Simulation summary

[r²SCAN+U+rVV10] hexagonal perovskite BaNiO3: modulus of rigidity (G) = 33 GPa, Young's modulus of elasticity = 91 GPa
[r²SCAN, against HSE06's band edges] Bi6MoO12 [R-3, rhombohedral], interstitial Mg: deepest defect transition level, from the nearer of the VBM and CBM = 0.39 eV
[r²SCAN] Nb2S [C2/m, monoclinic]: atomic volume = 17.7 Å³/atom
[r²SCAN+rVV10] AuCd8In15Ge8As32 [I-4, tetragonal]: atomic volume = 26.4 Å³/atom
[r²SCAN] V4C3H [R-3m, rhombohedral], (01-18) surface plane: γ_surf = 1.96 J m-2
[r²SCAN] VMo2C2 [R-3m, rhombohedral]: modulus of rigidity (G) = 127 GPa, Young's modulus of elasticity = 332 GPa
[r²SCAN] Nd2Hf2O7 [Fd-3m, cubic]: atomic volume = 13.8 Å³/atom
[r²SCAN+rVV10] MgAl2S4 [P-3m1, trigonal]: ΔH_f = -1.38 eV per atom